First-principles data

crystal, space group, system, method, remark, result, measured
trigonal Zr₄Te₇Se, "P3m1, No. 156", -, HSE06+D3(BJ), doubtful: it includes the strain energy of another functional's geometry, formation energy -1.08 eV per atom, -
P2Se, P21/m, -, revM11, -, computed smallest direct gap 4.790 eV, -
orthorhombic V₂Ni₂PtPd, "Pmm2, No. 25", "-1.5% biaxial strain in the (100) plane, other dimensions held", GGA-PBEsol, -, lowest optical phonon at the zone centre (negative if imaginary) 83.23 cm⁻¹, -
sphalerite-type cadmium(II) selenide, -, -2.4% uniaxial strain along [111], HSE, -, computed band gap 1.44 eV, "unstrained CdSe (zincblende, F-43m): band gap 1.7 eV (300 K)"